Simulation summary

* In-Ga-Zn oxide (amorphous, 2:2:1 metal atomic ratio), H atom (neighbours In at 1.87 Å (which has 5 O), In at 2.03 Å (5 O); nearest O at 2.55 and 2.76 Å) at interstitial H (charge -1; as H on metal; nearest metals In at 1.9 Å, In at 2.0 Å, In at 2.8 Å, In at 3.1 Å and In at 3.4 Å): r2SCAN (remark: such values missed their lab check, which had only other elements; a learned potential made the glass; usually not the lowest form at this charge) ²H quadrupole coupling constant C_Q 0.057 MHz, quadrupolar asymmetry parameter η$_Q$ 0.11
* low-density a-InGaZnO$_4$ (ρ = 5.53 g/cm³), H atom (neighbours Ga at 1.59 Å (which has 3 O), Zn at 1.93 Å (2 O); nearest O at 2.77 and 2.80 Å) at an O vacancy holding one H (charge -1; as H on metal; the missing O was bonded to 1 Ga and 2 Zn; nearest metals Ga at 1.8 Å, Zn at 2.1 Å, Zn at 2.6 Å, In at 2.9 Å and Ga at 3.1 Å): HSE06 on r2SCAN geometries (remark: such values missed their lab check, which had only other elements; a learned potential made the glass; the structure isn't a minimum in HSE06; it may ionize in a larger cell; metals trap two of the electrons, and in HSE06 such forms are almost never as stable as charge +1; includes a lasting rearrangement of the glass) ²H quadrupole coupling constant C_Q 0.069 MHz, quadrupolar asymmetry parameter η$_Q$ 0.29
* amorphous In-Ga-Zn oxide (In:Ga:Zn = 4:1:1), H atom (neighbours Zn at 1.76 Å (which has 4 O), In at 2.07 Å (5 O), In at 2.07 Å (5 O); nearest O at 2.58 and 2.72 Å) at an O vacancy holding one H (charge -1; as H on metal; the missing O was bonded to 3 In and 1 Zn; nearest metals Zn at 1.6 Å, In at 2.1 Å, In at 2.2 Å, In at 3.6 Å and In at 3.7 Å): HSE06 on r2SCAN geometries (remark: such values missed their lab check, which had only other elements; a learned potential made the glass; it may ionize in a larger cell; metals trap two of the electrons, and in HSE06 such forms are almost never as stable as charge +1; includes a lasting rearrangement of the glass) ²H quadrupole coupling constant C_Q -0.029 MHz, quadrupolar asymmetry parameter η$_Q$ 0.65
* amorphous Ga-Zn mixed oxide with a molar Ga-to-Zn ratio of 1:5, H atom (of a hydroxyl; nearest O at 0.967 and 2.48 Å; its O has Zn at 1.94 Å (which has 4 O), Zn at 2.08 Å (4 O), Zn at 2.12 Å (4 O)) at interstitial H (charge +1; as a hydroxyl; nearest metals Zn at 2.4 Å, Zn at 2.6 Å, Zn at 2.6 Å, Zn at 2.6 Å and Zn at 2.7 Å): LAK on r2SCAN geometries (remark: such values missed their lab check, which had only other elements; a learned potential made the glass) ²H quadrupole coupling constant C_Q 0.299 MHz, quadrupolar asymmetry parameter η$_Q$ 0.04
* amorphous In-Zn mixed oxide with a molar In-to-Zn ratio of 1:2, H atom (of a hydroxyl; nearest O at 1.020 and 1.53 Å; its O has Zn at 2.00 Å (which has 4 O), In at 2.17 Å (6 O), In at 2.24 Å (6 O)) at interstitial H (charge +1; as a hydroxyl; nearest metals Zn at 2.3 Å, Zn at 2.4 Å, In at 2.4 Å, Zn at 2.4 Å and In at 2.8 Å): r2SCAN (remark: such values missed their lab check, which had only other elements; a learned potential made the glass) ²H quadrupole coupling constant C_Q 0.148 MHz, quadrupolar asymmetry parameter η$_Q$ 0.05
* In-Ga-Zn oxide (amorphous, 1:3:2 metal atomic ratio), H atom (neighbours Ga at 1.64 Å (which has 3 O), In at 1.99 Å (3 O); nearest O at 2.66 and 2.72 Å) at an O vacancy holding two H (charge 0; as two H on metals; the missing O was bonded to 2 In, 1 Ga and 1 Zn; nearest metals In at 1.6 Å, Ga at 1.8 Å, Zn at 2.7 Å, In at 3.3 Å and Ga at 3.8 Å): LAK on r2SCAN geometries (remark: such values missed their lab check, which had only other elements; a learned potential made the glass; the structure isn't a minimum in HSE06; includes a lasting rearrangement of the glass) ²H quadrupole coupling constant C_Q 0.074 MHz, quadrupolar asymmetry parameter η$_Q$ 0.17
* am-Ga$_2$O$_3$, H atom (neighbours Ga at 1.55 Å (which has 3 O), Ga at 1.93 Å (4 O); nearest O at 2.42 and 2.47 Å) at an O vacancy holding one H (charge -1; as H on metal; the missing O was bonded to 3 Ga; nearest metals Ga at 1.3 Å, Ga at 1.6 Å, Ga at 2.6 Å, Ga at 3.5 Å and Ga at 3.5 Å): LAK on r2SCAN geometries (remark: such values missed their lab check, which had only other elements; a learned potential made the glass; metals trap two of the electrons, and in HSE06 such forms are almost never as stable as charge +1) ²H quadrupole coupling constant C_Q 0.105 MHz, quadrupolar asymmetry parameter η$_Q$ 0.03
* amorphous In-Zn mixed oxide with a molar In-to-Zn ratio of 1:3, H atom (neighbours Zn at 1.64 Å (which has 3 O), Zn at 1.70 Å (3 O); nearest O at 2.74 and 2.75 Å; H at 2.15 Å) at an O vacancy holding two H (charge 0; as two H on metals; the missing O was bonded to 1 In and 3 Zn; nearest metals Zn at 1.9 Å, Zn at 2.1 Å, Zn at 2.2 Å, In at 2.3 Å and Zn at 3.0 Å): LAK on r2SCAN geometries (remark: such values missed their lab check, which had only other elements; a learned potential made the glass) ²H quadrupole coupling constant C_Q 0.077 MHz, quadrupolar asymmetry parameter η$_Q$ 0.21
* amorphous In-Ga oxide (In:Ga = 1:5), H atom (neighbours Ga at 1.61 Å (which has 5 O); nearest O at 2.51 and 2.71 Å) at interstitial H (charge -1; as H on metal; nearest metals Ga at 1.6 Å, Ga at 2.6 Å, Ga at 3.1 Å, Ga at 3.2 Å and Ga at 3.3 Å): r2SCAN (remark: such values missed their lab check, which had only other elements; a learned potential made the glass; usually not the lowest form at this charge) ²H quadrupole coupling constant C_Q 0.061 MHz, quadrupolar asymmetry parameter η$_Q$ 0.07
* amorphous In-Zn mixed oxide with a molar In-to-Zn ratio of 1:5, H atom (of a hydroxyl; nearest O at 1.008 and 1.61 Å; its O has Zn at 2.00 Å (which has 3 O), Zn at 2.03 Å (4 O), Zn at 2.08 Å (5 O)) at interstitial H (charge -1; as a hydroxyl; nearest metals Zn at 2.3 Å, Zn at 2.3 Å, Zn at 2.6 Å, Zn at 2.7 Å and Zn at 2.9 Å): LAK on r2SCAN geometries (remark: such values missed their lab check, which had only other elements; a learned potential made the glass; it may ionize in a larger cell; metals trap two of the electrons, and in HSE06 such forms are almost never as stable as charge +1) ²H quadrupole coupling constant C_Q 0.176 MHz, quadrupolar asymmetry parameter η$_Q$ 0.09
* amorphous In-Ga oxide (In:Ga = 1:1), H atom (of a hydroxyl; nearest O at 1.038 and 1.46 Å; its O has Ga at 1.86 Å (which has 4 O), In at 2.14 Å (5 O)) at interstitial H (charge +1; as a hydroxyl; nearest metals Ga at 2.4 Å, In at 2.7 Å, Ga at 2.8 Å, In at 2.9 Å and In at 3.1 Å): HSE06 on r2SCAN geometries (remark: such values missed their lab check, which had only other elements; a learned potential made the glass; includes a lasting rearrangement of the glass) ²H quadrupole coupling constant C_Q 0.122 MHz, quadrupolar asymmetry parameter η$_Q$ 0.15
* In-Ga-Zn oxide (amorphous, 10:1:1 metal atomic ratio), H atom (neighbours In at 1.85 Å (which has 4 O), In at 2.01 Å (4 O); nearest O at 2.58 and 2.63 Å) at an O vacancy holding one H (charge +1; as H on metal; the missing O was bonded to 4 In; nearest metals In at 2.2 Å, In at 2.2 Å, In at 2.5 Å, In at 3.1 Å and Zn at 3.4 Å): HSE06 on r2SCAN geometries (remark: such values missed their lab check, which had only other elements; a learned potential made the glass) ²H quadrupole coupling constant C_Q 0.053 MHz, quadrupolar asymmetry parameter η$_Q$ 0.42
* In-Ga-Zn oxide (amorphous, 3:1:1 metal atomic ratio), H atom (neighbours Ga at 1.67 Å (which has 4 O), In at 2.03 Å (5 O); nearest O at 2.50 and 2.64 Å) at an O vacancy holding two H (charge +2; as one H on metal and a hydroxyl; the missing O was bonded to 3 In and 1 Ga; nearest metals Ga at 1.7 Å, In at 2.3 Å, In at 2.6 Å, In at 2.9 Å and In at 3.3 Å): LAK on r2SCAN geometries (remark: such values missed their lab check, which had only other elements; a learned potential made the glass) ²H quadrupole coupling constant C_Q 0.061 MHz, quadrupolar asymmetry parameter η$_Q$ 0.29
* amorphous In-Ga-Zn oxide (In:Ga:Zn = 2:1:2), H atom (neighbours Zn at 1.59 Å (which has 3 O), In at 2.18 Å (5 O); nearest O at 2.54 and 2.83 Å) at an O vacancy holding two H (charge 0; as two H on metals; the missing O was bonded to 2 In, 1 Ga and 1 Zn; nearest metals Zn at 1.9 Å, In at 2.2 Å, Ga at 2.3 Å, In at 2.6 Å and Zn at 3.1 Å): r2SCAN (remark: such values missed their lab check, which had only other elements; a learned potential made the glass; includes a lasting rearrangement of the glass) ²H quadrupole coupling constant C_Q 0.070 MHz, quadrupolar asymmetry parameter η$_Q$ 0.03
* In-Ga-Zn oxide (amorphous, 2:1:3 metal atomic ratio), H atom (neighbours Ga at 1.58 Å (which has 3 O), Ga at 1.97 Å (5 O); nearest O at 2.42 and 2.56 Å) at interstitial H (charge -1; as H on metal; nearest metals Ga at 1.6 Å, Ga at 2.0 Å, Zn at 2.6 Å, Zn at 3.1 Å and In at 3.3 Å): HSE06 on r2SCAN geometries (remark: such values missed their lab check, which had only other elements; a learned potential made the glass; usually not the lowest form at this charge) ²H quadrupole coupling constant C_Q 0.093 MHz, quadrupolar asymmetry parameter η$_Q$ 0.04
* am-In$_2$O$_3$, H atom (of a hydroxyl; nearest O at 0.985 and 2.04 Å; its O has In at 2.24 Å (which has 6 O), In at 2.27 Å (6 O)) at interstitial H (charge -1; as a hydroxyl; nearest metals In at 2.6 Å, In at 2.7 Å, In at 3.0 Å, In at 3.1 Å and In at 3.2 Å): LAK on r2SCAN geometries (remark: such values missed their lab check, which had only other elements; a learned potential made the glass; it may ionize in a larger cell; metals trap two of the electrons, and in HSE06 such forms are almost never as stable as charge +1; includes a lasting rearrangement of the glass) ²H quadrupole coupling constant C_Q 0.239 MHz, quadrupolar asymmetry parameter η$_Q$ 0.03
* amorphous In-Zn mixed oxide with a molar In-to-Zn ratio of 5:1, H atom (neighbours In at 1.83 Å (which has 4 O), In at 2.31 Å (5 O); nearest O at 2.67 and 2.77 Å) at an O vacancy holding one H (charge +1; as H on metal; the missing O was bonded to 3 In and 1 Zn; nearest metals In at 2.0 Å, Zn at 2.5 Å, In at 2.6 Å, In at 2.8 Å and In at 3.0 Å): HSE06 on r2SCAN geometries (remark: such values missed their lab check, which had only other elements; a learned potential made the glass) ²H quadrupole coupling constant C_Q 0.040 MHz, quadrupolar asymmetry parameter η$_Q$ 0.50
* In-Ga-Zn oxide (amorphous, 2:1:1 metal atomic ratio), H atom (of a hydroxyl; nearest O at 0.976 and 1.93 Å; its O has In at 2.07 Å (which has 5 O), Zn at 2.15 Å (4 O)) at an O vacancy holding two H (charge +2; as one H on metal and a hydroxyl; the missing O was bonded to 2 In and 2 Zn; nearest metals Zn at 1.9 Å, In at 2.2 Å, In at 2.2 Å, Zn at 2.6 Å and Zn at 3.5 Å): r2SCAN (remark: such values missed their lab check, which had only other elements; a learned potential made the glass) ²H quadrupole coupling constant C_Q 0.260 MHz, quadrupolar asymmetry parameter η$_Q$ 0.07
* amorphous In-Ga-Zn oxide (In:Ga:Zn = 4:2:3), H atom (neighbours Ga at 1.60 Å (which has 3 O), Zn at 1.96 Å (4 O); nearest O at 2.34 and 2.46 Å) at interstitial H (charge -1; as H on metal; nearest metals Ga at 1.6 Å, Zn at 2.0 Å, In at 2.7 Å, Zn at 3.0 Å and Zn at 3.3 Å): r2SCAN (remark: such values missed their lab check, which had only other elements; a learned potential made the glass; usually not the lowest form at this charge) ²H quadrupole coupling constant C_Q 0.059 MHz, quadrupolar asymmetry parameter η$_Q$ 0.43
* amorphous In-Ga-Zn oxide (In:Ga:Zn = 5:1:3), H atom (neighbours In at 1.96 Å (which has 5 O), In at 1.99 Å (5 O); nearest O at 2.81 and 2.82 Å) at an O vacancy holding two H (charge +2; as one H on metal and a hydroxyl; the missing O was bonded to 2 In and 1 Zn; nearest metals In at 2.0 Å, In at 2.1 Å, Zn at 2.3 Å, In at 3.2 Å and Zn at 3.3 Å): r2SCAN (remark: such values missed their lab check, which had only other elements; a learned potential made the glass) ²H quadrupole coupling constant C_Q 0.046 MHz, quadrupolar asymmetry parameter η$_Q$ 0.26
* amorphous In-Zn mixed oxide with a molar In-to-Zn ratio of 1:1, H atom (of a hydroxyl; nearest O at 1.024 and 1.47 Å; its O has Zn at 1.97 Å (which has 4 O), Zn at 2.06 Å (4 O), Zn at 2.46 Å (5 O)) at interstitial H (charge +1; as a hydroxyl; nearest metals Zn at 2.2 Å, Zn at 2.3 Å, In at 2.4 Å, Zn at 2.8 Å and In at 2.9 Å): LAK on r2SCAN geometries (remark: such values missed their lab check, which had only other elements; a learned potential made the glass) ²H quadrupole coupling constant C_Q 0.133 MHz, quadrupolar asymmetry parameter η$_Q$ 0.06
* amorphous In-Ga-Zn oxide (In:Ga:Zn = 1:3:6), H atom (of a hydroxyl; nearest O at 0.976 and 2.00 Å; its O has Zn at 1.95 Å (which has 4 O), Zn at 2.00 Å (4 O), Zn at 2.33 Å (5 O)) at interstitial H (charge -1; as a hydroxyl; nearest metals Zn at 2.3 Å, Zn at 2.4 Å, Ga at 2.4 Å, Zn at 2.7 Å and Zn at 2.9 Å): r2SCAN (remark: such values missed their lab check, which had only other elements; a learned potential made the glass; metals trap two of the electrons, and in HSE06 such forms are almost never as stable as charge +1) ²H quadrupole coupling constant C_Q 0.259 MHz, quadrupolar asymmetry parameter η$_Q$ 0.04
* amorphous In-Ga mixed oxide with a molar In-to-Ga ratio of 1:2, H atom (of a hydroxyl; nearest O at 0.973 and 2.33 Å; its O has Ga at 1.89 Å (which has 4 O), Ga at 2.00 Å (5 O)) at an O vacancy holding two H (charge +2; as one H on metal and a hydroxyl; the missing O was bonded to 4 Ga; nearest metals Ga at 1.8 Å, Ga at 2.0 Å, Ga at 2.2 Å, Ga at 2.2 Å and Ga at 3.3 Å): LAK on r2SCAN geometries (remark: such values missed their lab check, which had only other elements; a learned potential made the glass) ²H quadrupole coupling constant C_Q 0.274 MHz, quadrupolar asymmetry parameter η$_Q$ 0.12
* amorphous Ga-Zn mixed oxide with a molar Ga-to-Zn ratio of 1:2, H atom (of a hydroxyl; nearest O at 0.972 and 2.23 Å; its O has Zn at 2.03 Å (which has 4 O), Zn at 2.12 Å (4 O), Zn at 2.13 Å (4 O)) at interstitial H (charge +1; as a hydroxyl; nearest metals Zn at 2.5 Å, Zn at 2.5 Å, Zn at 2.5 Å, Zn at 2.9 Å and Ga at 2.9 Å): r2SCAN (remark: such values missed their lab check, which had only other elements; a learned potential made the glass) ²H quadrupole coupling constant C_Q 0.281 MHz, quadrupolar asymmetry parameter η$_Q$ 0.03